* chalcopyrite CdSnP2 (space group I-42d): revPBE theoretical least direct gap 0.24 eV; vs experiment: band gap = 1.17 eV (chalcopyrite, 298 K, direct)